{"formula": "ZrHfSeO5", "sg": "Pm", "case": "-1.5% uniaxial deformation along [010]", "xc": "r²SCAN+D3(BJ)", "strain-induced change in total energy [meV/atom]": 2.849, "σ (uniaxial, tension positive) [GPa]": -4.496}
{"formula": "β-Ta2N", "case": "-1.5% biaxial strain parallel to (0001)", "xc": "DFT (r2SCAN)", "remark": "doubtful", "strain-induced change in total energy [meV/atom]": 9.089}
{"formula": "B2 CoFe", "sg": "Pm-3m", "case": "+1.6% uniaxial strain along [001], other dimensions held", "xc": "EAM (force field)", "strain-induced change in total energy [meV/atom]": 1.991, "σ (uniaxial, tension positive) [GPa]": 3.474}
{"formula": "TlInCl6", "sg": "C2", "case": "-2.4% biaxial strain in the (001) plane", "xc": "r²SCAN+D3(BJ)", "strain-induced change in total energy [meV/atom]": 6.034, "mean in-plane normal stress in the tension-positive convention [GPa]": -1.360}
{"formula": "BaSi2", "sg": "P4332", "case": "+1.5% biaxial strain in the (001) plane", "xc": "DFT (r2SCAN)", "strain-induced change in total energy [meV/atom]": 3.447, "mean in-plane normal stress in the tension-positive convention [GPa]": 1.477}
{"formula": "SnLi2GeS4", "sg": "Cm", "case": "-0.5% biaxial strain parallel to (100)", "xc": "DFT (r2SCAN)", "strain-induced change in total energy [meV/atom]": 0.313, "mean in-plane normal stress in the tension-positive convention [GPa]": -0.430}
{"formula": "Fe3Al", "sg": "I4/mmm", "case": "-3% biaxial strain in the (001) plane", "xc": "SevenNet-l3i5 (machine-learned potential)", "strain-induced change in total energy [meV/atom]": 4.335, "mean in-plane normal stress in the tension-positive convention [GPa]": -0.879}
{"formula": "Ga3Al5As8", "sg": "Cm", "case": "+0.75% uniaxial strain along [001]", "xc": "GFN1-xTB (tight binding)", "strain-induced change in total energy [meV/atom]": 0.309, "σ (uniaxial, tension positive) [GPa]": 0.587}
{"formula": "CuBa2O3", "sg": "Immm", "case": "-2.4% uniaxial deformation along [010]", "xc": "PET-OMAD-S (machine-learned potential)", "strain-induced change in total energy [meV/atom]": 3.805, "σ (uniaxial, tension positive) [GPa]": -3.029}
{"formula": "PoSe2", "sg": "R-3m", "case": "+3% uniaxial deformation along [1-100]", "xc": "DFT-LDA", "strain-induced change in total energy [meV/atom]": 3.823, "σ (uniaxial, tension positive) [GPa]": 1.503}
{"formula": "Ag3AsO4", "sg": "R3c", "case": "-1% uniaxial deformation along [11-20]", "xc": "hybrid DFT (HSE06)", "remark": "doubtful", "strain-induced change in total energy [meV/atom]": 0.219, "σ (uniaxial, tension positive) [GPa]": -0.417}
{"formula": "In4BAs3Sb2", "sg": "R3m", "case": "+0.5% biaxial strain parallel to (11-20)", "xc": "DFT (PBEsol)", "strain-induced change in total energy [meV/atom]": 0.393, "mean in-plane normal stress in the tension-positive convention [GPa]": 0.524}